DFT-r2SCAN gives ordered Ge$_{0.5}$Si$_{2.5}$C in Amm2, No. 38 (at p = 4.5 GPa) an average DOS within approximately ±0.2 eV of the Fermi level of 0.075 states/eV per atom. DFT-r2SCAN gives MgC2 in P42/mnm (-0.5% biaxial strain in the (001) plane) a strain perpendicular to the (001) plane of 0.333 %. LAK predicts that BaTeSe$_2$ in P4mm, No. 99 ((001) biaxial strain, ε = -1%) has a strain energy of 2.825 meV per atom and a mean biaxial stress (tension positive) of -1.408 GPa. DFT-r2SCAN gives iridium oxide in P4$_2$/mnm, No. 136 (ε_[100] = +1%, uniaxial) a lowest Γ-point phonon frequency excluding acoustic modes (imaginary reported as negative) of 180.2 cm⁻¹. vdW-DF-cx gives Hf3Si2 in P4/mbm (+0.5% biaxial strain in the (001) plane) a theoretical bandgap of 0.00 eV. DFT-HSE06 predicts that Ta$_2$NbC$_2$Si in I4mm, No. 107 has a K$_0$ of 219 GPa. PBEsol+D3(BJ)-ATM predicts that CsRbTe in P4/nmm, No. 129 ((001) biaxial strain, ε = +3%) has a lowest Γ-point phonon frequency excluding acoustic modes (imaginary reported as negative) of 41.25 cm⁻¹, an ε$_∞$ (isotropic average) of 3.643, a n$_{avg}$ (long-wavelength limit, mean over directions) of 1.909 and a birefringence (n$_e$ − n$_o$) of -0.011. r²SCAN+D3(BJ)-ATM+SOC predicts that HfPdCuIn in F$\bar{4}$3m, No. 216 ((110) biaxial strain, ε = +3%) has a theoretical bandgap of 0.00 eV.